Calculations on C2F6 (perfluoroethane) (C2/m) with CCSD(T) on pairs of molecules (with Hartree-Fock, MP2 and D4 for the rest) yield a lattice energy by CCSD(T) of 26.3 kJ/mol. Calculations on C4N6 (Cmce) with CCSD(T) on pairs of molecules (with Hartree-Fock, MP2 and D4 for the rest) yield a lattice energy by CCSD(T) of 88.1 kJ/mol.